[CCSD(T) with measured sublimation enthalpies and rev-vdW-DF2's formation energy of the solid] the reaction W(CH3)6(g) + 2 SiH3CH3(g) → WSi2(s) + C2H6(g) + 6 CH4(g): ΔH_rxn(298 K) = -8.63 eV
[ωB97M-V with measured sublimation enthalpies and rev-vdW-DF2's formation energy of the solid] reaction TiCpCl3(g) + 7 SiH3Cl(g) → TiSi2(s) + CpH(g) + 5 SiCl2(g) + 10 H2(g) (remark: this method missed its lab check): ΔH_rxn(298 K) = 6.56 eV
[CCSD(T) with measured sublimation enthalpies] the reaction 1/2 [Al(CH3)2Cl]2(g) + 1/3 [CuCl]3(g) → Cu(s) + Al(CH3)Cl2(g) + CH3(g): ΔH_rxn(298 K) = 1.40 eV
[ωB97M-V with measured sublimation enthalpies] the reaction Ti(N(CH3)2)4(g) → Ti(s) + 4 HCN(g) + 2 H2(g) + 4 CH4(g) (remark: this method missed its lab check): ΔH_rxn(298 K) = 4.71 eV
[ωB97M(2) with measured sublimation enthalpies and rev-vdW-DF2's formation energy of the solid] reaction Co(acac)2(g) + 5 SiH2Cl2(g) → CoSi2(s) + 3 SiCl2(g) + 3 C2H2(g) + 4 CO(g) + 7 H2(g) + 4 HCl(g), acac: acetylacetonate (remark: the same calculation in ωB97M-V missed its lab check): ΔH_rxn(298 K) = 16.71 eV
[ωB97M(2) with measured sublimation enthalpies and rev-vdW-DF2's formation energy of the solid] the reaction Ni(PF3)4(g) + 2 SiH3N(CH3)2(g) → NiSi2(s) + 2 HN(CH3)2(g) + 4 PF3(g) + 2 H2(g) (remark: the same calculation in ωB97M-V missed its lab check): ΔH_rxn(298 K) = 3.00 eV
[CCSD(T) with measured sublimation enthalpies] reaction NiCp2(g) + 10 NH3(g) → Ni(s) + 10 HCN(g) + 15 H2(g): ΔH_rxn(298 K) = 15.45 eV
[ωB97M-V with measured sublimation enthalpies] the reaction Ir(hfac)(CO)2(g) + 4 CH3CH(CH3)OH(g) → Ir(s) + 4 CH3C(CH3)O(g) + 3/2 C2H2(g) + 4 CO(g) + 6 HF(g), hfac: hexafluoroacetylacetonate (remark: this method missed its lab check): ΔH_rxn(298 K) = 4.32 eV